Calculated properties

MACE-MPA-0 (machine-learned potential) gives Mg2Hf3Cu intermetallic (space group P4/mmm) a bulk elastic modulus of 75 GPa.